Computed values

According to PBEsol (partly with r²SCAN force constants) + T-matrix and Boltzmann transport, Bi on Ga's site in zinc-blende GaAs in F-43m (neutral, 1e20 defects/cm³) (remark: the same calculation in r2SCAN missed its lab check; from a small supercell, whose images affect the defect strongly) has a lattice thermal conductivity at 300 K (free paths limited by boundaries to 20 nm) of 4.74 W/(m K), a lattice thermal conductivity at 300 K (free paths limited by boundaries to 100 nm) of 8.26 W/(m K) and a lattice thermal conductivity at 300 K (free paths limited by boundaries to 1000 nm) of 12.0 W/(m K).
According to r2SCAN meta-GGA, a Ga atom (with a share of the trapped electrons; neighbours O at 1.88, 1.91 and 2.07 Å; nearest metal In at 2.81 Å; 1.28 Å from the defect) at an O vacancy (charge 0; the missing O was bonded to 1 In and 3 Ga; nearest metals Ga at 1.3 Å, In at 2.2 Å, Ga at 2.4 Å, Ga at 3.0 Å and In at 3.5 Å) in amorphous InGaO_x (In/Ga = 1/5) (remark: such values missed their lab check; a learned potential made the glass) has a quadrupole coupling C_Q of ⁷¹Ga of 33.9 MHz and a field-gradient asymmetry η of 0.55.
According to PBE0-D3(BJ)/SMD//B3LYP-D4, the aqueous cleavage of the Ge-Ge bond of Ge(GeH3)(OH)2-GeH3 (a cluster model of germanium) by water (helped by ethylenediamine) (associative attack at 1 molar etchant, with 3 more water molecules included explicitly) (remark: this method missed its lab check; ωB97M-V's barriers for Ge and SiGe are far above those from measured etch rates) has a Gibbs energy barrier at 25 °C (largest rise from the reactants or any minimum reached first) of 83.2 kJ/mol and a log10 of the Eyring rate per bond in s⁻¹ (25 °C, 1 mol/L of etchant) of -1.8.
According to r²SCAN+rVV10 with HSE06 band edges, Si on Sn's site in alpha-SnO in P4/nmm (with the pure elements as reservoirs) (remark: an unsure finite-size correction; not checked against measurements) has a formation energy with Fermi level in mid gap of 0.05 eV and a most stable charge with Fermi level in mid gap of 1 e.
At the transition-state theory on r²SCAN+rVV10 level, the reaction MoO2Cl2 → MoO2Cl2* (between the inhibitors) at a full inhibitor layer of ethanethiol (bound by EtSH → C2H5S* + ½ H2; 5.9 per nm²), less one molecule per cell, on clean Mo(110) (1.54 nm² surface unit cell, gas-phase pressure of 10 Pa) (remark: not checked against measurements; from a constrained structure, not a true saddle; the adsorbed precursor is ionized, so this holds only at about one per cell; the top may be a constrained point on the way into the layer; with estimated vibrations) shows a log10 of the net rate per site in s⁻¹, ignoring competing reactions (250 °C) of 4.2, a log10 of the net rate per site in s⁻¹, ignoring competing reactions (400 °C) of 4.2 and a log10 of the net rate per site in s⁻¹, ignoring competing reactions (550 °C) of 4.1.
At the r²SCAN on PBEsol geometries level, the 1/2⟨110⟩ 60° dislocation in Al in Fm-3m (Burgers vector 1/2⟨110⟩, line along ⟨110⟩, glide plane (111), dipole array with cores 24 Å apart) (remark: not checked against measurements) shows a line energy (core and elastic parts) of 0.474 eV/Å.
At the LAK with a full core hole on r²SCAN geometries level, an O atom (neighbours Ga at 1.84 Å (which has 4 O), Zn at 2.04 Å (5 O), In at 2.13 Å (6 O)) in InGaZnO4 in the amorphous state (pristine structure from quench run 8, 1 eV line broadening, absolute energy scale set by the measured peak of ZnO) (remark: such values missed their lab check; a learned potential made the glass) shows an onset of the O K-edge absorption (where the cross-section reaches 0.25 Mb) of 531.64 eV, a centroid of the O K-edge absorption (over 528 to 548 eV) of 538.68 eV, a peak energy of the O K-edge absorption (1st of 2 peaks) of 534.2 eV and a peak energy of the O K-edge absorption (2nd of 2 peaks) of 538.0 eV.
At the DD-PBE0 on HSE06 geometries level, In_{Si}–In_{Si} in Si (charge -1, spin 1/2, about D3d symmetry, nucleus: Si with 4 Si at 2.33 to 2.36 Å, 3.92 Å from the atom with the most spin, mean of 12 alike) (remark: the isotropic part lacks core polarization) shows an isotropic ²⁹Si hyperfine coupling a of 0.34 MHz and an axial ²⁹Si hyperfine coupling b (A∥ = a + 2b) of 0.14 MHz.
At the r²SCAN+rVV10 level, the reaction Si-CH3 + HF → Si-F + CH4 of one molecule with one Si-CH3 bond in OSG network (SiCOH) of composition Si27C18O45H54 with 1.5 silicon atoms per CH3 group (after reaction at a single typical site (originally: bond length 1.83 Å, attacked Si with 3 O and 1 C neighbors, departing C with 3 H and 1 Si at 110°, 110° and 113° to the bond)) (remark: the glass is a bond-switching model) shows a distance from the attacked Si to the molecule's F of 1.59 Å.
According to r2SCAN meta-GGA, a free-standing 0.79 nm diameter [2-1-10] nanowire of VSi2 in P6222 (18 atoms per repeat, as V6Si12) (remark: partly reconstructed from the ideal cut; magnetic here, unlike the bulk, perhaps spuriously; functionals differ widely on its moments) has a largest atomic magnetic moment of 1.08 μB, a lowest atomic magnetic moment (negative if opposed to the largest) of -1.08 μB and a net sum of the atomic magnetic moments (per 18-atom cell) of 0.00 μB.
At the transition-state theory on r²SCAN+rVV10 level, the reaction SiH2I2 → SiH2I* + I* at a full inhibitor layer of butanethiol (bound by BuSH → C4H9S* + ½ H2; 5.6 per nm²), less one molecule per cell, on clean TiN (100) facet (1.78 nm² surface unit cell, gas-phase pressure of 10 Pa) (remark: not checked against measurements; from a constrained structure, not a true saddle; the product can fall back, so it assumes a further step that takes 1 s; the reference layer relaxed to a lower form; the top may be a constrained point on the way into the layer; with estimated vibrations) shows a log10 of the net rate per site in s⁻¹, ignoring competing reactions (250 °C) of -7.7, a log10 of the net rate per site in s⁻¹, ignoring competing reactions (400 °C) of -8.9 and a log10 of the net rate per site in s⁻¹, ignoring competing reactions (550 °C) of -9.6.
According to r²SCAN ΔSCF on r²SCAN+rVV10 geometries, a Cl atom (in ClF, which has no bond to the surface; bonded to F) of reacted ClF3 (split into ClF (with no bond to the surface), CH3F (with CH3 from the slab, with no bond to the surface) and F (on Si)) on amorphous SiO2 with 4.1 Si-CH3 groups/nm² (coverage = 0.69/nm2) (remark: not checked against measurements; one small patch, and a learned potential made the glass; other products may be lower) has an initial-state part of the Cl 2p3/2 shift (relative to Cl bonded to 3 F in gaseous ClF3) of -4.50 eV.
At the transition-state theory on optB88-vdW//r²SCAN+rVV10 level, HfCl4 adsorbed on a full inhibitor layer of ethanethiol (bound by EtSH → C2H5S* + ½ H2; 6.1 per nm²), less one molecule per cell, on clean W(110) (1.48 nm² surface unit cell, gas-phase pressure of 10 Pa) (remark: not checked against measurements; it binds more strongly between the inhibitors; rates may be too high at low temperature; with estimated vibrations) shows a log10 of the equilibrium fractional coverage by the intact molecule, ignoring reactions (250 °C) of -8.8.
At the scalar-relativistic PBE0 level, an isolated system of one neutral mercury atom and one neutral lead atom (most stable electronic state found, E = 0 for the dissociated atoms) (remark: not checked against measurements; lacks spin-orbit coupling, which matters here) shows an interaction energy (1.2 Å apart) of 176.5 eV, an interaction energy (1.3 Å apart) of 116.3 eV, an interaction energy (1.4 Å apart) of 76.11 eV, an interaction energy (1.5 Å apart) of 49.71 eV, an interaction energy (1.6 Å apart) of 32.45 eV and an interaction energy (1.8 Å apart) of 13.62 eV.
At the HSE06 on r²SCAN geometries level, an H atom (of a hydroxyl; nearest O at 0.978 and 1.87 Å; its O has In at 2.12 Å (which has 6 O), In at 2.12 Å (5 O), In at 2.38 Å (6 O)) at interstitial H (charge +1; as a hydroxyl; nearest metals In at 2.3 Å, In at 2.6 Å, Zn at 2.6 Å, In at 2.6 Å and In at 2.8 Å) in amorphous oxide with a metal composition of In:Ga:Zn = 4:1:1 (remark: such values missed their lab check, which had only other elements; a learned potential made the glass) shows a quadrupole coupling C_Q of ²H of 0.258 MHz and a field-gradient asymmetry η of 0.07.
According to r²SCAN+rVV10, a free-standing (111) slab of nonpolar orthorhombic (Pbcn) Hf0.5Zr0.5O2 with 4 cation layers (indices in the a, b, c = 4.9, 5.7, 5.2 Å setting, Hf/Zr alternating plane by plane, adsorbate-free) (remark: not checked against measurements; it may have no barrier to the lower form; only metastable) has a surface energy (mean of both faces) of 1.6 J/m², an energy relative to the bulk monoclinic (P21/c) phase of 740.7 meV per cation, an energy above the lowest structure found for this film of 84 meV per cation and a magnitude of the difference between its faces' vacuum levels of 0.12 eV.
According to r2SCAN meta-GGA, an O atom (bonded to 1 In and 2 Ga; 1.78 Å from the defect) at interstitial H (charge +1; as a hydroxyl; nearest metals In at 2.6 Å, In at 2.7 Å, Ga at 2.8 Å, In at 2.8 Å and Ga at 2.9 Å) in amorphous In-Ga oxide (In:Ga = 1:1) (remark: not checked against measurements; a learned potential made the glass; without the cell's charged background, about 0.2 eV higher per unit of positive charge; with the core hole its sign may differ) has an initial-state O 1s binding-energy shift (relative to its element's mean in the defect-free film) of 0.83 eV and an initial-state O 1s binding-energy shift (relative to the same atom without the defect) of 0.45 eV.
At the transition-state theory on optB88-vdW//r²SCAN+rVV10 level, the reaction O-[C4H12NSi]* + AlMe3 → O-AlMe2* + [C4H12NSi]Me (AlMe3 = trimethylaluminium) at a full inhibitor layer of bis(dimethylamino)dimethylsilane (bound by SiMe2(NMe2)2 + H* → SiC4H12N* + C2H7N; 1.8 per nm²), less one molecule per cell, on amorphous Al2O3 with 7.2 OH per nm² (1.11 nm² cell, gas at 10 Pa) (remark: not checked against measurements; from a constrained structure, not a true saddle; one patch of a glass that a learned potential made; other bonds change too; the slab has a lower form; with estimated vibrations) shows a log10 of the rate constant of the reaction from the adsorbed state in s⁻¹ (250 °C) of 0.0.
According to HSE06 hybrid DFT, In on Al's site near the interface of amorphous Al2O3 on amorphous InGaZn4O7 (2.1 Å into the amorphous Al2O3 from interface 1, at a site bonded to 4 O, Fermi level at the VBM of amorphous InGaZn4O7, against tetragonal In and fcc Al) (remark: one site in one model; a hybrid's energy for a metal is a doubtful reference; not checked against measurements) has a formation energy (charge 0) of 4.30 eV.
At the rev-vdW-DF2 level, an ordered monolayer of the thiol C11H22S (R-SH → RS* + ½ H2, R = undec-10-enyl) on clean Cu(111) (remark: not checked against measurements; without the metal adatoms that real thiolates bind; a small difference, which magnifies errors) shows a reaction energy per added molecule (on going from 3.64 to 4.55 per nm², negative if favourable) of -1.8 eV and a reaction energy per added molecule (on going from 4.55 to 5.21 per nm², negative if favourable) of -1.9 eV.
At the LC-ωPBE-D3(BJ)/SMD//B3LYP-D4 level, the cleavage of the Ge–O bond by aqueous F⁻ in the GeH2(SiH3)-OH cluster model of SiGe (associative attack at 1 molar etchant, with 3 more water molecules included explicitly) (remark: this method missed its lab check; no saddle was found, so a constrained structure stands in for it) shows a Gibbs energy of the first transition state relative to the separated reactants (Ge-F forms, 25 °C) of 45.5 kJ/mol and a Gibbs energy of the third transition state relative to the separated reactants (Ge-O breaks, 25 °C) of 86.9 kJ/mol.
At the HSE06 on r²SCAN geometries level, an O atom (bonded to 4 In; 2.70 Å from the defect) at an O vacancy holding two H (charge +2; as one H on metal and a hydroxyl; the missing O was bonded to 4 In; nearest metals In at 2.1 Å, In at 2.5 Å, In at 2.8 Å, In at 2.9 Å and In at 3.5 Å) in In2O3 in the amorphous state (remark: such values missed their lab check; a learned potential made the glass) shows a quadrupole coupling C_Q of ¹⁷O of -2.54 MHz.
According to rev-vdW-DF2//r²SCAN+rVV10, the removal of one surface atom as Ru(g) on initially bare RuAl(110), after adsorbing 4.0 S per nm² (1.00 nm² cell) (remark: not checked against measurements; an upper bound; r2SCAN+rVV10's magnetism here may be an artefact) has a removal energy (at the easiest site found, with any ligands taken from the surface) of 8.23 eV.
According to DFT (PBEsol), the band of the O-H stretch of OH bonded to Hf (one mode per cell) at the reacting site before the step O-H* + SiMe2(NMe2)2 → O-SiMe2(NMe2)* + HNMe2 on hydroxylated monoclinic HfO2(-111), with 2.3 terminal OH and 2.3 bridging OH per nm² (1.3 nm² cell) (remark: such values missed their lab check in r2SCAN+rVV10) has a harmonic wavenumber of 3704 cm-1.
According to r2SCAN meta-GGA, Cu4Zr3Si4 in Immm (crystal structure from r²SCAN, cell edges a, b, c in order of increasing length) has a ballistic conductance per area (across the (001) plane) of 0.394 ×10¹⁵ S/m², a ballistic conductance per area (across the (100) plane) of 0.361 ×10¹⁵ S/m², a ballistic conductance per area (across the (010) plane) of 0.487 ×10¹⁵ S/m², a ballistic conductance per area (across the (110) plane) of 0.398 ×10¹⁵ S/m², a ballistic conductance per area (across the (101) plane) of 0.359 ×10¹⁵ S/m² and a ballistic conductance per area (across the (011) plane) of 0.465 ×10¹⁵ S/m².
At the ωB97M-V/SMD//B3LYP-D4 with no outer waters level, the aqueous conversion of [Y(OH)4(H2O)2]⁻ (distorted octahedral, singlet) to [Y(OH)4(H2O)]⁻ (trigonal bipyramidal, singlet) (reaction balanced with liquid water) (remark: not checked against measurements) shows a standard Gibbs energy change at 25 °C of -12.3 kJ/mol.
At the transition-state theory on HSE06-D3(BJ)//r²SCAN+rVV10 with a CCSD(T) cluster correction level, the etch step (*N)2(*NH)SiF + HF(g) → (*N)2SiF2···*NH2 (HF adding across the Si-N back bond (to *NH); biaxially strained by +4%) on β-Si3N4(0001) with 6.0 NH2 and 6.0 NH per nm² (1.62 nm² cell) (remark: r2SCAN+rVV10 missed its lab check on barriers; a higher saddle may lie on the way) shows a log10 of the rate of crossing the barrier in s⁻¹ (from the gas at 1 Torr, per free site, 250 °C) of -5.4, a log10 of the rate of crossing the barrier in s⁻¹ (from the gas at 1 Torr, per free site, 600 °C) of -2.3, a log10 of the rate constant of crossing the barrier in s⁻¹ (from the adsorbed state, 25 °C) of -11.7, a log10 of the rate constant of crossing the barrier in s⁻¹ (from the adsorbed state, 250 °C) of -1.3 and a log10 of the rate constant of crossing the barrier in s⁻¹ (from the adsorbed state, 600 °C) of 4.2.
At the r²SCAN on HSE06 geometries level, the V_{Si} defect in zinc-blende Si0.5Ge0.5 (spin-1/2 center in the ordered alloy, -3 charge state, symmetry close to C_2v) shows a net spin on all the Ge atoms of 0.59 electrons and a net spin on all the Si atoms of 0.41 electrons.
At the ωB97M-V//ωB97X-D3(BJ) level, gaseous Ru(CO)3(NH3) (name: amminetricarbonylruthenium) shows a Ru 4d share of the orbital emptied by vertical ionization of 77 %, a Ru 5s share of the orbital emptied by vertical ionization of 10 %, a C 2p share of the orbital emptied by vertical ionization of 6 %, a O 2p share of the orbital emptied by vertical ionization of 5 % and a root-mean-square radius of the orbital emptied by vertical ionization of 1.4 Å.
At the ωB97M-V//r²SCAN+rVV10 level, the reaction O-[C4H12NSi]* + HfCl4 → O-HfCl3* + [C4H12NSi]Cl at a full inhibitor layer of bis(dimethylamino)dimethylsilane (bound by SiMe2(NMe2)2 + H* → SiC4H12N* + C2H7N; 3.1 per nm²), less one molecule per cell, on amorphous Ta2O5 with 4.7 OH per nm² (1.27 nm² cell) (remark: not checked against measurements; one patch of a glass that a learned potential made; other bonds change too; the slab has a lower form) shows a reaction energy (from the separated reactants to the separated products) of -0.92 eV.
At the B2GP-PLYP-D3(BJ)//ωB97X-D3(BJ) level, the gas-phase dissociative electron attachment e⁻ + Al(EtCp)Me2 → Al(EtCp)Me + CH3⁻ (remark: not checked against measurements) shows a thermochemical threshold energy at 0 K of 3.28 eV.
According to PBEsol on r²SCAN geometries, P on N's site at the inversion domain boundary of the type IDB* on (10-10) in InN in P63mc (charge 0) (remark: not checked against measurements) has a segregation energy (on the site nearest the fault plane, negative if bound) of 0.101 eV and a segregation energy (on the lowest site near the fault, negative if bound) of -0.006 eV.